DFT results

PbO [#131] by DFT (PBEsol) → Young's modulus E in the Hill approximation 35.12 GPa, VRH Poisson's ratio 0.407, longitudinal wave speed cL in a polycrystal 2.911 km/s, isotropic aggregate VS 1.151 km/s, Debye characteristic temperature from elastic data 143.8 K
HfZr3O8 [P-4m2], +1% uniaxial strain along [110] by PET-MAD-S 1.6+D3(BJ) (machine-learned potential) → strain energy 1.513 meV per atom, longitudinal stress in uniaxial tension (+) or compression (−) 4.326 GPa
InTe [#194] by PET-OMAD-S+D3(BJ) (machine-learned potential) → GH 14.02 GPa, Young's modulus E in the Hill approximation 36.29 GPa, elastic tensor component C11 51.12 GPa, elastic tensor component C12 20.99 GPa, elastic tensor component C13 16.52 GPa, elastic tensor component C33 54.23 GPa
Ga5AlN6 [Cm] by PET-MAD-S 1.6 (machine-learned potential) → ΔHf -0.84 eV/atom
GaAl5As6 [#25], -1% [010] uniaxial strain by r2SCAN+rVV10 → calculated smallest direct gap 1.701 eV
WMoN2I2 [P-6m2] by DFT-LDA → average DOS within approximately ±0.2 eV of the Fermi level 0.416 states/eV per atom
TaTi2PdSi4 [#47], under 10 GPa pressure by DFT (PBEsol) → length of lattice vector a 3.629 Å, unit-cell parameter b 4.186 Å, c-axis length 7.164 Å, ρ 7.559 g/cc, average nearest-neighbor distance 2.531 Å, shortest bond length from Si to its first coordination sphere 2.511 Å
Rb6O2ClI [#123] by DFT (PBE) → effective mass of electrons 0.32 m_e